First-principles data

LiCuSbO4 [Imma]
functional: r²SCAN+U
local magnetic moment on Cu: 0.70 μ_B

SrV(AsO4)2 [C2/m]
functional: r²SCAN+U shifted to the HSE06 gap
index of refraction at 589 nm along a principal axis tilted 4° from b: 1.88
refractive index n for 589 nm light polarised at 16° to the c axis: 1.90
n (λ = 589 nm, E at 20° to a): 1.99

Sc3Zr2In4 [C2/m]
functional: r²SCAN
⟨V_Bader⟩(Sc): 13.7 Å³
⟨V_Bader⟩(Zr): 21.7 Å³
⟨V_Bader⟩(In): 29.7 Å³

Ca2MnGa3 [Cmcm]
functional: r²SCAN
electric field gradient (EFG) V_zz at calcium nuclei: 1.36 ×10²¹ V/m²
electric field gradient asymmetry η at the calcium nucleus: 0.42
magnitude of e²qQ/h at the Ca site: 1.34 MHz
highest pure quadrupole resonance frequency of calcium: 0.282 MHz
electric field gradient (EFG) V_zz at manganese nuclei: -0.93 ×10²¹ V/m²
electric field gradient asymmetry η at the manganese nucleus: 0.42